{"compound": "CsNdO₂", "space_group": "P6₃/mmc", "system": "at T = 600 K", "method": "DFT (r2SCAN)", "κph ∥ a [W/m·K]": 2.9, "κ_lat (b axis) [W/m·K]": 2.9, "κph ∥ c [W/m·K]": 1.9}
{"compound": "2H-AgCoO2", "space_group": "P63/mmc", "system": "at 600 K", "method": "r2SCAN+U", "κph ∥ a [W/m·K]": 42, "κ_lat (b axis) [W/m·K]": 42, "κph ∥ c [W/m·K]": 19}
{"compound": "In₂TeS₂", "space_group": "I4₁md", "system": "at T = 600 K", "method": "r2SCAN+rVV10", "κph ∥ a [W/m·K]": 0.80, "κ_lat (b axis) [W/m·K]": 0.80, "κph ∥ c [W/m·K]": 0.82}
{"compound": "clinopyroxene CaMgGe₂O₆", "system": "at T = 600 K", "method": "DFT (r2SCAN)", "κph ∥ a [W/m·K]": 2.0, "κ_lat (b axis) [W/m·K]": 1.8, "κph ∥ c [W/m·K]": 2.9}
{"compound": "TiV₃O₈", "space_group": "P1", "system": "at T = 300 K", "method": "r2SCAN+U", "κph ∥ a [W/m·K]": 8.9, "κ_lat (b axis) [W/m·K]": 7.2, "κph ∥ c [W/m·K]": 7.3}
{"compound": "FrNiAlF₆", "space_group": "Imma", "system": "at T = 600 K", "method": "r2SCAN+U", "κph ∥ a [W/m·K]": 1.8, "κ_lat (b axis) [W/m·K]": 1.2, "κph ∥ c [W/m·K]": 1.1}
{"compound": "K₂Na₂CeO₄", "space_group": "C2/m", "system": "at T = 600 K", "method": "DFT (r2SCAN)", "κph ∥ a [W/m·K]": 1.6, "κ_lat (b axis) [W/m·K]": 2.8, "κph ∥ c [W/m·K]": 1.8}
{"compound": "nadorite (PbSbO₂Cl)", "system": "at T = 300 K", "method": "DFT (r2SCAN)", "lattice thermal conductivity [W/m·K]": 1.8, "kL (no isotope scattering) [W/m·K]": 1.8, "lattice thermal conductivity including grain-boundary scattering (100 nm grains) [W/m·K]": 1.6, "phonon thermal diffusivity Dph [mm²/s]": 0.94, "heat capacity at constant volume (Cv) [MJ/(m³ K)]": 1.92, "heat-capacity-weighted anharmonic linewidth (% of frequency)": 4.6}
{"compound": "CuSi₂P₃", "space_group": "Cc", "system": "at T = 600 K", "method": "DFT (r2SCAN)", "κph ∥ a [W/m·K]": 11, "κ_lat (b axis) [W/m·K]": 10, "κph ∥ c [W/m·K]": 11}
{"compound": "CaBiSbO₆", "space_group": "P-31c", "system": "at T = 600 K", "method": "DFT (r2SCAN)", "κph ∥ a [W/m·K]": 4.4, "κ_lat (b axis) [W/m·K]": 4.4, "κph ∥ c [W/m·K]": 1.9}
{"compound": "MgMoO₄ (magnesium molybdate)", "space_group": "Cmcm", "system": "at T = 300 K", "method": "DFT (r2SCAN)", "κph ∥ a [W/m·K]": 9.7, "κ_lat (b axis) [W/m·K]": 7.2, "κph ∥ c [W/m·K]": 6.6}
{"compound": "monoclinic MnSb₂S₄", "system": "at T = 300 K", "method": "r2SCAN+rVV10", "lattice thermal conductivity [W/m·K]": 2.0, "kL (no isotope scattering) [W/m·K]": 2.0, "lattice thermal conductivity including grain-boundary scattering (100 nm grains) [W/m·K]": 1.6, "phonon thermal diffusivity Dph [mm²/s]": 1.2, "heat capacity at constant volume (Cv) [MJ/(m³ K)]": 1.65, "heat-capacity-weighted anharmonic linewidth (% of frequency)": 4.5}